crystal  space group  system  theory  remark  defect formation enthalpy ΔH$_f$ [eV]
tetragonal Al$_3$Ni$_2$Ta  P4/mmm  neutral point defect $\mathrm{Al_{i}}$, 24-atom cell, chemical potentials of the pure elements  r²SCAN+rVV10  doubtful: a label or description may not fit the structure that was computed  5.66
tetragonal OsCs$_3$O$_4$  I4/mmm  neutral point defect $\mathrm{V_{Cs}}$ (8-fold site), 32-atom cell, chemical potentials of the pure elements  PBEsol  -  1.84
trigonal Pb$_2$CaTe$_3$  P$\bar{3}$m1  neutral point defect $\mathrm{He_{i}}$, 24-atom cell, chemical potentials of the pure elements  PBEsol  -  0.77
cubic InNiIrSc  F$\bar{4}$3m  neutral point defect $\mathrm{Sc_{Ir}}$, 32-atom cell, chemical potentials of the pure elements  MACE-MPA-0 (machine-learned potential)  -  1.62
monoclinic CoLa$_4$Cl$_5$  C2/m  neutral point defect $\mathrm{Cl_{i}}$, 30-atom cell, chemical potentials of the pure elements  SevenNet-l3i5 (machine-learned potential)  -  -2.64
tetragonal Pd$_{14}$TiMg  P4/mmm  neutral point defect $\mathrm{V_{Pd}}$ (site 1 of 5), 32-atom cell, chemical potentials of the pure elements  PET-OMAD-S (machine-learned potential)  -  1.32
rhombohedral Zn$_3$Mg$_4$  R$\bar{3}$  neutral point defect $\mathrm{V_{Zn}}$, Zn-rich environment, 28 atoms per supercell  PET-OMAD-S (machine-learned potential)  -  0.45
Ti3IrCo2  P4/mmm  neutral Ti vacancy (8-fold site), 24-atom cell, from the pure elements  PBEsol  doubtful: a label or description may not fit the structure that was computed  2.74
La3Rh9B2Ge  P-3m1  neutral La vacancy (site 2 of 2), 30-atom cell, from the pure elements  HSE06  doubtful: it includes the strain energy of another functional's geometry  7.52
tetragonal NiCoMo$_2$  P4/mmm  neutral point defect $\mathrm{V_{Mo}}$, 32-atom cell, chemical potentials of the pure elements  r²SCAN+rVV10  doubtful: it includes the strain energy of another functional's geometry  2.70
monoclinic MoTi$_2$ZrN$_2$  P2/m  neutral point defect $\mathrm{Ti_{Mo}}$, 24-atom cell, chemical potentials of the pure elements  MACE-MPA-0 (machine-learned potential)  -  -1.12
tetragonal Al$_3$CuNi$_4$  P4/mmm  neutral point defect $\mathrm{Ni_{Cu}}$, 32-atom cell, chemical potentials of the pure elements  PBEsol  -  0.12
rhombohedral Sn$_2$AgTeSe$_3$  R$\bar{3}$m  neutral point defect $\mathrm{Te_{Sn}}$ (next to 6 Se), 28-atom cell, chemical potentials of the pure elements  r²SCAN+SOC  doubtful: it includes the strain energy of another functional's geometry  1.52
orthorhombic Hf$_2$YN$_3$  Immm  neutral point defect $\mathrm{Hf_{Y}}$, 30-atom cell, chemical potentials of the pure elements  BEEF-vdW  doubtful: it includes the strain energy of another functional's geometry  0.17
monoclinic V$_3$TiO$_8$  Pm  neutral point defect $\mathrm{Vac_{O}}$ (site 4 of 8), 24-atom cell, chemical potentials of the pure elements  HSE06  doubtful: it includes the strain energy of another functional's geometry  4.55
hexagonal disodium peroxide  P6$_3$/mmc  neutral point defect $\mathrm{He_{i}}$, O-rich environment, 32 atoms per supercell  PBEsol  -  0.67
monoclinic SnZnCu$_2$SeTe$_3$  Cm  neutral point defect $\mathrm{V_{Sn}}$, 32-atom cell, chemical potentials of the pure elements  mBEEF  doubtful: it includes the strain energy of another functional's geometry  2.41
hexagonal VTa$_3$N$_4$  P$\bar{6}$m2  neutral point defect $\mathrm{O_{i}}$, 32-atom cell, chemical potentials of the pure elements  SCAN+rVV10  doubtful: it includes the strain energy of another functional's geometry  4.61
orthorhombic FeRuSr$_4$O$_8$  Cmmm  neutral point defect $\mathrm{Sr_{i}}$, 28-atom cell, chemical potentials of the pure elements  OFR2  doubtful: it includes the strain energy of another functional's geometry  1.11
InAl5Sb6  Pm  neutral Sb vacancy (site 2 of 6), 24-atom cell, from the pure elements  LDA  doubtful: it includes the strain energy of another functional's geometry  3.08
tetragonal hafnium zirconate  I4$_1$/amd  neutral point defect $\mathrm{V_{Zr}}$, 24-atom cell, chemical potentials of the pure elements  r2SCAN  -  17.33
Ni6Zn2Ge  P-62m  neutral Ni vacancy (13-fold site), 27-atom cell, from the pure elements  r²SCAN+rVV10  doubtful: it includes the strain energy of another functional's geometry  1.26
cubic Sn$_2$Ni  Fm$\bar{3}$m  neutral point defect $\mathrm{H_{i}}$, Sn-rich environment, 24 atoms per supercell  HSE06  doubtful: it includes the strain energy of another functional's geometry  1.07
tetragonal Co$_4$CaP$_2$  P4$_2$/mnm  neutral point defect $\mathrm{V_{P}}$, 28-atom cell, chemical potentials of the pure elements  SOGGA  doubtful: it includes the strain energy of another functional's geometry  4.84
cubic AuYBa$_2$O$_6$  Fm$\bar{3}$m  neutral point defect $\mathrm{V_{Y}}$, 40-atom cell, chemical potentials of the pure elements  HSE06  doubtful: it includes the strain energy of another functional's geometry  13.99
WVS2Se2  P3m1  neutral S vacancy (site 3 of 4), 36-atom cell, from the pure elements  HSE06+D3(BJ)  doubtful: it includes the strain energy of another functional's geometry  2.38
YPd4P2  P42/mnm  neutral Y interstitial, 28-atom cell, from the pure elements  PBEsol  doubtful: the cell, or its vacuum, may be too small for this result  4.15
trigonal PbTi$_2$Ba$_3$O$_9$  P$\bar{3}$m1  neutral point defect $\mathrm{V_{O}}$ (next to 1 Pb and 1 Ti), 30-atom cell, chemical potentials of the pure elements  HSE06  -  1.57
Pb2CdSe2Te  Immm  neutral Te vacancy, 30-atom cell, from the pure elements  PET-MAD-S 1.6 (machine-learned potential)  -  2.28
orthorhombic In$_3$Pd$_{13}$  Amm2  neutral point defect $\mathrm{V_{Pd}}$ (site 2 of 7), Pd-rich environment, 32 atoms per supercell  PBEsol  -  1.49
Y2ScGa2  P4/mbm  neutral Sc vacancy, 30-atom cell, from the pure elements  PBEsol  -  2.16
monoclinic Hg$_2$Cd$_5$Te$_7$  Cm  neutral point defect $\mathrm{V_{Hg}}$ (site 1 of 2), 42-atom cell, chemical potentials of the pure elements  vdW-DF-cx  doubtful: it includes the strain energy of another functional's geometry  1.63